First-principles data

| Formula | Space group | Case | Method | Remark | Result |
|---|---|---|---|---|---|
| CdMoF6 (cadmium molybdenum fluoride) | R-3, No. 148 | cell parameters taken from ZnMoF6 | HSE06 | - | theoretical energy band gap 2.26 eV |
| Sn2ZrSe6 (tin zirconium selenide) | R-3, No. 148 | -2.4% (0001) biaxial strain | r2SCAN+D3(BJ) | - | average volume per atom 25.7 Å³ per atom |
| ZnAl2SnSb4 (zinc aluminum tin antimonide) | I-42m, No. 121 | - | PBEsol | - | lowest optical-branch frequency at the BZ center (negative for an imaginary mode) 51.59 cm⁻¹ |
| Al4NP2As | P-4m2 | on the lattice of Ga4NP2As | evGW@r2SCAN | - | theoretical direct gap E_g,dir 1.975 eV |
| SeTe2 | P63mc, No. 186 | +2% uniaxial strain parallel to [1-100] | DSH | - | theoretical direct gap E_g,dir 0.821 eV |
| HfMo3S6Te2 | P3m1, No. 156 | - | rev-vdW-DF2 | - | N(E) within ~0.4 eV of E_F 0.214 states/eV per atom |
| SrVF6 (strontium vanadium fluoride) | R-3m, No. 166 | -1% (11-20) biaxial strain | SevenNet-l3i5+D3(BJ) (machine-learned potential) | without LO-TO splitting | highest-frequency Γ mode without LO–TO splitting 590 cm⁻¹ |
| CrC | Fm-3m | - | PBEsol | - | average volume per atom 8.2 Å³ per atom |